First-principles data

PBEsol+DMFT gives LiSr2RuO6 (space group I4/m, no. 87) a largest lasting moment of a d shell in the paramagnet of 0.466 μB, a largest instantaneous moment of a d shell of 1.748 μB and a mass enhancement of the quasiparticles of 1.252.
r²SCAN gives LiKSO4 (space group I-4, no. 82) an electron effective mass of 0.61 m_e.